Sc3CoAg2 (space group Cmmm) by MVS -> computed bandgap energy 0.00 eV
BaAg2PbSSe3 (space group Cm) by MACE-MPA-0 (machine-learned potential) (remark: without LO-TO splitting) -> ω_max(Γ) 219 cm-1
Sc2OsNi (space group P4/mmm) by PBEsol -> elastic constant C33 234.2 GPa, elastic constant C44 60.54 GPa, Poisson's ratio (Voigt–Reuss–Hill average) 0.293, longitudinal wave speed cL in a polycrystal 5.135 km s⁻¹, polycrystalline shear wave velocity 2.779 km s⁻¹, θD from elastic constants 369.0 K
RuPt2Ni2Ga5 (space group P4mm), at 6 GPa by MVS -> electronic density of states near the Fermi level (within about 0.2 eV) 0.351 states/eV per atom
WNi3AlGa (space group P4mm) by r2SCAN -> volume per atom 12.2 A^3/atom
Ni3AuO (space group Pm-3m) by SOGGA -> lowest ω_opt(Γ) (< 0 if imaginary) 139.1 cm-1
Mg2Ta2O7 (space group C2/m) by AK13 -> effective mass of electrons 2.28 m_e
Co2Ni2Cu3 (space group Imm2), -1.5% uniaxial strain along [001] by r2SCAN -> electronic density of states near the Fermi level (within about 0.2 eV) 0.725 states/eV per atom, near-EF spin polarization -59.67 %, maximum spin magnetic moment on a single atom 2.002 μB, strain energy 1.987 meV/atom, σ (uniaxial, tension positive) -4.089 GPa
KBa2BiO5 (space group Immm), -1.5% (010) biaxial strain, out-of-plane dimension fixed by HSE06 -> average nearest-neighbour interatomic distance 2.306 Å, minimum first-shell distance around Bi 2.084 Å, maximum first-shell bond length around bismuth 2.104 Å
AgIn6Sn (space group P4/mmm) by MS0 (remark: doubtful: it includes the strain energy of another functional's geometry) -> formation enthalpy 0.03 eV per atom
SnGeS4 (space group P-42c) by TASK (remark: doubtful) -> effective mass of electrons 0.35 m_e
BaCuBiS3 (space group P21/m), uniaxial [010] strain of +1.5% by GW (G0W0 from r2SCAN) -> computed bandgap energy 1.39 eV